Simulation summary

Q: What does r²SCAN give for the (3 1 1) facet of Zr3V3C (zirconium vanadium carbide) in No. 227?
A: The γ_surf is 2.04 J/m².

Q: What does HSE06 with spin-orbit coupling where it matters, averaged at 300 K, over all directions give for RhSbAs in No. 14?
A: The avg. mh* at the HSE06 level is 0.37 mₑ.

Q: What does r²SCAN give for the Pd-Ag compound PdAg2 in No. 12?
A: The total magnetic moment per atom is 0.00 μ_B/atom.

Task: estimate the r²SCAN result for LuMgCuAs2 in P3m1.
Answer: ρ 6.89 g cm⁻³, energy above the convex hull of competing phases 28 meV/atom and cohesive energy 4.05 eV/atom

Q: What does DD-RSH-CAM with spin-orbit coupling give for Cs2SiP2 in No. 72?
A: The calculated band-gap energy is 2.54 eV.

Q: What does r²SCAN+rVV10 give for a neutral S vacancy in Li2Pb2S3 in P-3m1?
A: The change in net magnetic moment per vacancy is 0.00 μ_B.

Task: estimate the RPBE result for the (0 1 0) facet of La-Cu compound LaCu3 in No. 63 (slab: large).
Answer: energy of sulfur adsorption with the revised Perdew–Burke–Ernzerhof (RPBE) functional -2.448 eV

Task: estimate the r²SCAN+rVV10 result for Sr5Si2P in No. 140.
Answer: mean atomic volume 30.5 Å^3/atom

Task: estimate the r²SCAN result for the (1 1 0) facet of Ba5(BO3)3(CN) in No. 20.
Answer: γ_surf 0.69 J/m²

Q: What does HSE give for Ca3GaAs3 in Pnma?
A: The calculated smallest valence-to-conduction band separation at the same k-point is 1.01 eV and the bandgap calculated with spin–orbit coupling (SOC) is 0.93 eV.

Task: estimate the r²SCAN result for the (001) surface of Sc10C3Sb4 in I4/mmm.
Answer: work function 2.99 eV

Q: What does r²SCAN+rVV10 give for V_In[0] in indium(II) selenide (InSe) in No. 164?
A: The change in net magnetic moment per vacancy is 0.00 μ_B.

Q: What does r²SCAN+U give for inverse trirutile Cr2WO6?
A: The surface V_O formation energy is 2.43 eV.

Q: What does r²SCAN give for ZrFeSi (zirconium iron silicide) in No. 62 (elements: metals)?
A: The minimum swap energy ΔE_swap over pairs of unlike atoms is 2.72 eV.

Task: estimate the r²SCAN result for epsilon-silver vanadium oxide in No. 12 (remark: without LO-TO splitting).
Answer: highest Γ-point phonon frequency 1015 1/cm

Q: What does HSEsol give for LuAl31Sb16P16 in C2?
A: The mean atomic volume is 24.3 Å^3/atom.